{"compound": "α-quartz SiO2(0001) with 9.7 geminal silanols per nm²", "system": "reaction O-H* + AlMe3 → O-AlMe2* + CH4 (first ligand exchange), 1.44 nm² cell", "method": "r2SCAN+rVV10", "H-C distance at the transition state (a bond that the reaction forms) [Å]": 1.39, "Al-O distance at the transition state (a bond that the reaction forms) [Å]": 2.87, "O-H distance at the transition state (a bond that the reaction breaks) [Å]": 1.24, "Al-C distance at the transition state (a bond that the reaction breaks) [Å]": 2.09, "lower bound on the transition state's imaginary frequency [cm-1]": 958}
{"compound": "loss of H⁺ from the neutral complex [Au(CH2N5)(H2O)] to give [Au(CH2N5)(OH)]⁻ in water", "system": "ligand, in any protonation state: 5-aminotetrazolate", "method": "ωB97M-V/SMD//B3LYP-D4 with 12 explicit outer waters plus a DLPNO-CCSD(T) correction found without them", "remark": "the same calculation in ωB97M-V/SMD missed its lab check; the method's mean absolute error on like measurements is 1.9 log units", "pKa at 25 °C": 5.8}